Simulation summary

Crystal & Symmetry & Case & lab value & Method & Remark & Result \\
\hline
cubic aluminum antimonide & - & [110] axis strained uniaxially by +1% & unstrained AlSb (F-43m): smallest direct gap = 2.2 eV (Gamma-point gap) & RS-DDH & - & theoretical smallest valence-to-conduction band gap at the same k-point 1.866 eV \\
Cs1 F1 H1 & C2/m, monoclinic & [100] axis strained uniaxially by +1.5% & - & DFT-HSE06 & - & theoretical band gap 7.29 eV \\
Br6 Cs2 Th1 & P$\bar{3}$m1, trigonal & - & - & DFT-PBEsol & doubtful & orientationally averaged effective hole mass (harmonic average) 1.484 m_0 \\
As1 Ga5 N2 P2 & Imm2, orthorhombic & - & - & MACE-MPA-0 (machine-learned potential) & - & Debye temperature from elastic wave velocities 369.4 K \\